We ran HSE06 on the (11-20) surface of Cd2HgSSe2 (space group P3m1, #156) (slab thickness = 6.4 Å) and found that its average nearest-neighbor distance ⟨d_NN⟩ is 2.554 Å, its vertical distance between the film's topmost and bottommost nuclei is 4.746 Å and its shortest nearest-neighbor distance is 2.464 Å. When the (10-10) surface of HgBi2 (space group P-3m1, #164) (slab thickness = 7.8 Å) is calculated with r²SCAN, the average nearest-neighbor distance ⟨d_NN⟩ is 2.952 Å, the vertical distance between the film's topmost and bottommost nuclei is 5.924 Å and the shortest nearest-neighbor distance is 2.931 Å. We ran r²SCAN on the (10-11) surface of Ti7Cr6 (space group R-3m, #166) (slab thickness = 4.1 Å) and found that its average nearest-neighbor distance ⟨d_NN⟩ is 2.342 Å, its vertical distance between the film's topmost and bottommost nuclei is 3.585 Å and its shortest nearest-neighbor distance is 2.059 Å. We ran r²SCAN on the (11-20) surface of BaIr (space group P63/mmc, #194) (slab thickness = 10.5 Å) and found that its average nearest-neighbor distance ⟨d_NN⟩ is 2.774 Å, its vertical distance between the film's topmost and bottommost nuclei is 8.260 Å and its shortest nearest-neighbor distance is 2.422 Å. We ran r²SCAN on the (010) surface of Sc3In2Se6 (space group C2/m) (5.8 Å film) and found that its average nearest-neighbor distance ⟨d_NN⟩ is 2.685 Å, its vertical distance between the film's topmost and bottommost nuclei is 4.534 Å and its shortest nearest-neighbor distance is 2.542 Å. We ran HSE06 on the (100) surface of SrSbO2Cl (space group Cmcm) (8.5 Å film) and found that its average nearest-neighbor distance ⟨d_NN⟩ is 2.327 Å, its vertical distance between the film's topmost and bottommost nuclei is 8.291 Å and its shortest nearest-neighbor distance is 1.962 Å. We ran r²SCAN on the (110) surface of Mg2NiCu (space group Fm-3m, #225) (slab thickness = 4.3 Å) and found that its average nearest-neighbor distance ⟨d_NN⟩ is 2.534 Å, its vertical distance between the film's topmost and bottommost nuclei is 2.715 Å and its shortest nearest-neighbor distance is 2.525 Å. We ran HSE06 on the (100) surface of FrLiPo (space group P4/nmm) (15.4 Å film) and found that its average nearest-neighbor distance ⟨d_NN⟩ is 3.190 Å, its vertical distance between the film's topmost and bottommost nuclei is 13.50 Å and its shortest nearest-neighbor distance is 2.836 Å. We ran HSE06 on the (010) surface of SrScCuTe3 (space group P21/m, #11) (slab thickness = 4.2 Å) and found that its average nearest-neighbor distance ⟨d_NN⟩ is 2.742 Å, its vertical distance between the film's topmost and bottommost nuclei is 3.542 Å and its shortest nearest-neighbor distance is 2.522 Å. When the (100) surface of Pd4Au3Sn2 (space group C2/m, #12) (slab thickness = 8.4 Å) is calculated with r²SCAN, the average nearest-neighbor distance ⟨d_NN⟩ is 2.729 Å, the vertical distance between the film's topmost and bottommost nuclei is 6.842 Å and the shortest nearest-neighbor distance is 2.645 Å. When the (100) surface of Na2InGaSe4 (space group I-4, #82) (slab thickness = 6.7 Å) is calculated with HSE06, the average nearest-neighbor distance ⟨d_NN⟩ is 2.526 Å, the vertical distance between the film's topmost and bottommost nuclei is 5.991 Å and the shortest nearest-neighbor distance is 2.308 Å. When the (110) surface of Ta2VW3 (space group P4/mmm, #123) (slab thickness = 6.7 Å) is calculated with r²SCAN, the average nearest-neighbor distance ⟨d_NN⟩ is 2.689 Å, the vertical distance between the film's topmost and bottommost nuclei is 4.513 Å and the shortest nearest-neighbor distance is 2.595 Å. We ran r²SCAN on the (110) surface of B2 VRu (space group Pm-3m) (6.3 Å film) and found that its average nearest-neighbor distance ⟨d_NN⟩ is 2.528 Å, its vertical distance between the film's topmost and bottommost nuclei is 4.360 Å and its shortest nearest-neighbor distance is 2.464 Å. When the (010) surface of ordered Hf0.5Ti0.5N (space group Pmmn, #59) (slab thickness = 4.4 Å) is calculated with r²SCAN, the average nearest-neighbor distance ⟨d_NN⟩ is 2.131 Å, the vertical distance between the film's topmost and bottommost nuclei is 2.432 Å and the shortest nearest-neighbor distance is 2.109 Å. When the (100) surface of YCoSn (space group Pnma) (10.8 Å film) is calculated with r²SCAN, the average nearest-neighbor distance ⟨d_NN⟩ is 2.599 Å, the vertical distance between the film's topmost and bottommost nuclei is 10.57 Å and the shortest nearest-neighbor distance is 2.473 Å. We ran r²SCAN on the (10-10) surface of Sc3ZnGa3Ge2 (space group P-62m, #189) (slab thickness = 5.9 Å) and found that its average nearest-neighbor distance ⟨d_NN⟩ is 2.618 Å, its vertical distance between the film's topmost and bottommost nuclei is 4.455 Å and its shortest nearest-neighbor distance is 2.564 Å. When the (100) surface of Ta2SnSe4 (space group Imm2, #44) (slab thickness = 8.5 Å) is calculated with r²SCAN, the average nearest-neighbor distance ⟨d_NN⟩ is 2.588 Å, the vertical distance between the film's topmost and bottommost nuclei is 7.591 Å and the shortest nearest-neighbor distance is 2.488 Å. When the (11-20) surface of Mo2C (molybdenum hemicarbide) (space group R-3m, #166) (slab thickness = 7.4 Å) is calculated with r²SCAN, the average nearest-neighbor distance ⟨d_NN⟩ is 2.054 Å, the vertical distance between the film's topmost and bottommost nuclei is 6.005 Å and the shortest nearest-neighbor distance is 1.986 Å. When the (001) surface of Mn3Fe4 (space group I4/mmm, #139) (slab thickness = 9.8 Å) is calculated with r²SCAN, the average nearest-neighbor distance ⟨d_NN⟩ is 2.490 Å, the vertical distance between the film's topmost and bottommost nuclei is 9.087 Å and the shortest nearest-neighbor distance is 2.442 Å. When the (010) surface of LiAuP2 (space group C2/m, #12) (slab thickness = 4.8 Å) is calculated with r²SCAN, the average nearest-neighbor distance ⟨d_NN⟩ is 2.320 Å, the vertical distance between the film's topmost and bottommost nuclei is 3.259 Å and the shortest nearest-neighbor distance is 2.228 Å. When the (110) surface of FePt4Zn (space group P4/mmm, #123) (slab thickness = 7.7 Å) is calculated with PBEsol, the average nearest-neighbor distance ⟨d_NN⟩ is 2.593 Å, the vertical distance between the film's topmost and bottommost nuclei is 6.162 Å and the shortest nearest-neighbor distance is 2.548 Å. We ran PBEsol on a (110) thin film of PtHg (~8 Å thick, outermost Hg replaced by Cd) and found that its average nearest-neighbor distance ⟨d_NN⟩ is 2.786 Å, its separation of the outermost nuclei along the surface normal is 6.644 Å and its first-neighbor distance from a substitutional site to the film's host atoms is 2.886 Å. We ran r²SCAN on the (001) surface of CrPd2Au6 (space group C2/m, #12) (slab thickness = 18.2 Å) (remark: not the ground state) and found that its average nearest-neighbor distance ⟨d_NN⟩ is 2.807 Å, its vertical distance between the film's topmost and bottommost nuclei is 16.28 Å and its shortest nearest-neighbor distance is 2.763 Å. We ran PBEsol on the (001) surface of Fe2Ni (space group Cmcm, #63) (slab thickness = 5.1 Å) and found that its average nearest-neighbor distance ⟨d_NN⟩ is 2.414 Å, its vertical distance between the film's topmost and bottommost nuclei is 3.445 Å and its shortest nearest-neighbor distance is 2.399 Å.